Simulation summary

Task: estimate the r2SCAN meta-GGA result for LiCd2AlSe4 (#82) (at 2 GPa).
Answer: ΔV/V0 -3.927 %

Task: estimate the HSE06 hybrid DFT result for NaCaLuH6 (#174) (at 10 GPa).
Answer: ΔV/V0 -13.94 %

Task: estimate the r2SCAN meta-GGA result for CsScS2 (#194) (at 1.5 GPa).
Answer: ΔV/V0 -2.765 %

Q: What does r2SCAN meta-GGA give for ScNiF6 (#148) (at 1.5 GPa)?
A: The ΔV/V0 is -5.826 %.

Q: What does HSE06 hybrid DFT give for AgIn2AsS2 (I-4m2) (at 1 GPa)?
A: The ΔV/V0 is -1.708 %.

Task: estimate the r2SCAN meta-GGA result for V2CGe (P63/mmc) (at 6 GPa).
Answer: ΔV/V0 -2.815 %

Q: What does r2SCAN meta-GGA give for MgZnS2 (#156) (at 2 GPa)?
A: The ΔV/V0 is -2.716 %.

Q: What does GGA-PBEsol give for TiCo2Al2 (#139) (at 6 GPa)?
A: The ΔV/V0 is -3.555 %.

Q: What does HSE06+D3 give for CO2 (#136) (at 2 GPa) (remark: doubtful: two programs disagree under rVV10)?
A: The ΔV/V0 is -14.84 %.

Task: estimate the r2SCAN meta-GGA result for InAl2N3 (#164) (at 12 GPa).
Answer: ΔV/V0 -4.424 %

Task: estimate the r2SCAN meta-GGA result for ScInW2O8 (#164) (at 8 GPa).
Answer: ΔV/V0 -13.19 %

Task: estimate the r2SCAN meta-GGA result for ZrSiC2 (#156) (at 10 GPa).
Answer: ΔV/V0 -5.321 %

Q: What does r2SCAN+D3(BJ) give for TiPtS2Se2 (#164) (at 3 GPa)?
A: The ΔV/V0 is -6.784 %.

Q: What does HSE06+D3 give for HfSnSSe3 (P3m1) (at 1 GPa)?
A: The ΔV/V0 is -4.061 %.

Q: What does r2SCAN meta-GGA give for In4NP2As (#160) (at 6 GPa)?
A: The ΔV/V0 is -6.888 %.

Task: estimate the r2SCAN meta-GGA result for NaPtPS4 (#140) (at 0.5 GPa).
Answer: ΔV/V0 -2.459 %

Task: estimate the HSE06 hybrid DFT result for ZnCN2 (#122) (at 4 GPa).
Answer: ΔV/V0 -6.420 %

Task: estimate the HSE06 hybrid DFT result for SrNiF6 (#166) (at 4 GPa).
Answer: ΔV/V0 -5.779 %

Task: estimate the r2SCAN meta-GGA result for Ga2AlP2Sb (I-4m2) (at 1.5 GPa).
Answer: ΔV/V0 -1.894 %

Task: estimate the r2SCAN meta-GGA result for wurtzite AlAs (#186) (at 3 GPa).
Answer: ΔV/V0 -3.574 %

Q: What does r2SCAN meta-GGA give for YCuOSe (#129) (at 10 GPa)?
A: The ΔV/V0 is -8.817 %.

Q: What does r2SCAN meta-GGA give for NbRuNiAl (I-4m2) (at 4 GPa)?
A: The ΔV/V0 is -1.782 %.

Task: estimate the GGA-PBEsol result for Ga3BP4 (#160) (at 20 GPa).
Answer: ΔV/V0 -14.18 %

Q: What does GGA-PBEsol give for rhombohedral BaTiO3 (#160) (at 8 GPa)?
A: The ΔV/V0 is -5.117 %.

Task: estimate the HSE06+D3 result for GaSF (#160) (at 2 GPa).
Answer: ΔV/V0 -5.674 %

Q: What does HSE06 hybrid DFT give for RbMg4Sb3 (P4/mmm) (at 4 GPa)?
A: The ΔV/V0 is -12.21 %.

Task: estimate the r2SCAN meta-GGA result for B2PAs (P-4m2) (at 16 GPa).
Answer: ΔV/V0 -8.296 %

Q: What does r2SCAN meta-GGA give for Sn2GeSi (#115) (at 2 GPa)?
A: The ΔV/V0 is -3.069 %.

Q: What does r2SCAN meta-GGA give for TiSi2C3 (P3m1) (at 10 GPa)?
A: The ΔV/V0 is -4.423 %.

Q: What does r2SCAN meta-GGA give for ScNb2Mn3 (#123) (at 4 GPa) (remark: doubtful: the cells may be in different spin or electronic states, so their differences needn't come from the stated change)?
A: The ΔV/V0 is 8.317 %.

Task: estimate the r2SCAN meta-GGA result for CaScAu2Ga2 (P-3m1) (at 2 GPa).
Answer: ΔV/V0 -2.624 %

Task: estimate the r2SCAN+D3(BJ) result for ZnSiN2 (#160) (at 15 GPa).
Answer: ΔV/V0 -6.361 %